Simulation summary

DFT (PBEsol) gives the (101) facet of Fe₅Ir (P4/mmm, no. 123) (10.7 Å thin film) a D(E) averaged from about 0.2 eV below to about 0.2 eV above E_F of 1.112 states/eV per atom, a DOS spin polarization near E_F of 3.40 % and a max. atomic spin moment m_s of 2.923 μ_B. r²SCAN+D3(BJ) predicts that Zr3NbAl2C2 (P3m1) has a D(E) averaged from about 0.2 eV below to about 0.2 eV above E_F of 0.362 states/eV per atom. r²SCAN+D3(BJ)-ATM gives BaPtZn₃ (Cmc2₁, no. 36) a D(E) averaged from about 0.2 eV below to about 0.2 eV above E_F of 0.516 states/eV per atom. r2SCAN meta-GGA gives the (110) facet of Ta₈Ru (I4/mmm, no. 139) (20.7 Å thin film) a D(E) averaged from about 0.2 eV below to about 0.2 eV above E_F of 0.924 states/eV per atom. r2SCAN meta-GGA predicts that a (010) surface slab of Sc₃Sb₂Te (film thickness ~12 Å, {110}-oriented with respect to the parent cubic axes, As in place of the outermost Sb) has a D(E) averaged from about 0.2 eV below to about 0.2 eV above E_F of 0.740 states/eV per atom. r2SCAN meta-GGA gives the (10-10) surface of CaCd2 (P63/mmc) (10.3 Å film) a D(E) averaged from about 0.2 eV below to about 0.2 eV above E_F of 0.589 states/eV per atom. BEEF-vdW gives a (110) film of HfIrSn (about 9 Å thick, with Pt for the outermost Ir) a D(E) averaged from about 0.2 eV below to about 0.2 eV above E_F of 0.975 states/eV per atom. r²SCAN+SOC gives LaPd₂SbP (P4/nmm, no. 129) (remark: doubtful) a D(E) averaged from about 0.2 eV below to about 0.2 eV above E_F of 0.346 states/eV per atom.